Calculated properties

Calculations on In2 Li1 Ru1 [Fm-3m] (+3% biaxial strain in the (110) plane) with LDA yield a density of states within about 0.2 eV of the Fermi level of 0.496 states/eV per atom, a mean Fermi velocity of 6.375 10⁵ m/s, an energy relative to the unstrained cell of 18.01 meV/atom and a mean in-plane stress, positive in tension of 5.692 GPa.